Calculated properties

At the PBE level, Bi2ScAlO6 (space group P4/mmm, tetragonal) shows a conduction-band effective mass of 0.17 m0.